First-principles data

[HISS] O vacancy with added Cl near the amorphous HfO2/amorphous In2O3 interface, depth in a-HfO2 = 2.0 Å, relative to interface 1 (remark: one site in one model; includes a wider rearrangement of the stack; the same calculation in HSE06 missed its lab check): +3/+1 CTL referenced to the VBM of amorphous In2O3 = 1.93 eV